DD-r2SCAN run on monoclinic hafnia (space group P2₁/c, No. 14), As(O), at the O site with 3 Hf neighbors (average distance 2.08 Å), spin moment 0 μB in the +3 charge state and 1 μB in the +2 charge state, with the +3 charge state in a metastable structure (remark: it has rearranged away from the named sites; one charge is never the lowest (negative U); other motions may carry the capture; the host also self-traps holes; such barriers missed their lab check, and real ones can be far lower) finished: Eb (Marcus), hole capture, q = +2 = 0.25 eV